Q: What does r²SCAN+rVV10 give for TlPbO₂Br (space group P2₁/m, monoclinic)?
A: The hole mass along an axis tilted 10° from [101] is 1.2 mₑ, the hole effective mass along b is 2.3 mₑ and the hole mass 24° off the bc-plane normal is 11 mₑ.

Task: estimate the r²SCAN+rVV10 result for Bi₂TeSeI₂ (space group Pm, monoclinic).
Answer: hole effective mass at 5° from the c axis 1.1 mₑ, hole effective mass along b 1.3 mₑ and hole mass 5° off the bc-plane normal 2.2 mₑ

Task: estimate the r²SCAN result for Sr₆Y₂Al₄O₁₅ (space group C2, monoclinic).
Answer: effective mass of holes at 35° to the ab-plane normal 6.0 mₑ, hole effective mass along b 7.9 mₑ and hole effective mass at 35° from the a axis 18 mₑ

Task: estimate the r²SCAN result for Ca₂La₂MgTi₃O₁₂ (space group P1, triclinic).
Answer: hole effective mass mh* at 3° from [010] 1.7 mₑ, hole mass 5° off the bc-plane normal 4.7 mₑ and effective mass of holes at 4° to the ab-plane normal 6.5 mₑ